When tetragonal Ba₂CuIr₃Sn₄ [P4̄m2, #115] is calculated with r²SCAN, the calculated band gap with spin-orbit coupling is 0.00 eV.
We ran r²SCAN on monoclinic CaP₂Pt₈ [C2/m, #12] and found that its calculated band gap with spin-orbit coupling is 0.00 eV.
When triclinic Al₃Ca₁₀O₅₀Si₁₀Ta₃Ti₄ [P1̄, #2] is calculated with r²SCAN, the calculated band gap with spin-orbit coupling is 3.41 eV.
When monoclinic Se₄SnTa [C2/c, #15] is calculated with HSE06, the calculated band gap with spin-orbit coupling is 0.00 eV.
When monoclinic Au₄Bi₂Ge [P2₁/m, #11] is calculated with HSE06, the calculated band gap with spin-orbit coupling is 0.00 eV.
In the lab, Au2Bi (phase not stated) shows a band gap of 0 eV (a metal, no gap). We ran r²SCAN on tetragonal Au₂Bi [I4/mmm, #139] and found that its calculated band gap with spin-orbit coupling is 0.00 eV.
When Ca2RhIr3Ga4 [P-4m2] is calculated with r²SCAN, the calculated band gap with spin-orbit coupling is 0.00 eV.
When orthorhombic La₆S₄Sb [Cmcm, #63] is calculated with r²SCAN+rVV10, the calculated band gap with spin-orbit coupling is 0.00 eV.
When rhombohedral AuNiS₂ [R3̄m, #166] is calculated with r²SCAN, the calculated band gap with spin-orbit coupling is 0.00 eV.
When rhombohedral AlAu₄CaMg₂ [R3̄m, #166] is calculated with r²SCAN, the calculated band gap with spin-orbit coupling is 0.00 eV.
When hexagonal CdNdTl [P6₃/mmc, #194] is calculated with r²SCAN (remark: 4f levels left out), the calculated band gap with spin-orbit coupling is 0.00 eV.
We ran r²SCAN on tetragonal Al₄Au₃GaSr₂ [P4̄m2, #115] and found that its calculated band gap with spin-orbit coupling is 0.00 eV.
When rhombohedral CuPt₂Sn₄ [R3̄m, #166] is calculated with r²SCAN, the calculated band gap with spin-orbit coupling is 0.00 eV.
When hexagonal Cu₂SbTe₂ [P6₃/mmc, #194] is calculated with HSE06, the calculated band gap with spin-orbit coupling is 0.00 eV.
We ran r²SCAN on tetragonal Ga₂IrLaRh [I4̄m2, #119] and found that its calculated band gap with spin-orbit coupling is 0.00 eV.
We ran HSE06 on AsTe [P-3m1] and found that its calculated band gap with spin-orbit coupling is 0.00 eV.
When Zr2TiIr2In3 [Amm2] is calculated with r²SCAN, the calculated band gap with spin-orbit coupling is 0.00 eV.
We ran r²SCAN on cubic Au₆SnSr₁₂ [Im3̄, #204] and found that its calculated band gap with spin-orbit coupling is 0.00 eV.
When tetragonal CuPt₆Ta [P4/mmm, #123] is calculated with r²SCAN, the calculated band gap with spin-orbit coupling is 0.00 eV.
We ran r²SCAN on tetragonal As₄Ir₃La₂Rh [P4̄m2, #115] and found that its calculated band gap with spin-orbit coupling is 0.00 eV.
We ran HSE06 on trigonal Co₂NiTe₆ [P3̄1m, #162] and found that its calculated band gap with spin-orbit coupling is 0.00 eV.
When hexagonal AsAuC₂Mn₄ [P6̄m2, #187] is calculated with r²SCAN, the calculated band gap with spin-orbit coupling is 0.00 eV.
We ran r²SCAN on tetragonal As₂PPt₄Sr₂ [I4̄m2, #119] and found that its calculated band gap with spin-orbit coupling is 0.00 eV.
When monoclinic Cr₃Fr₂Se₆ [C2/m, #12] is calculated with r²SCAN+rVV10, the calculated band gap with spin-orbit coupling is 0.00 eV.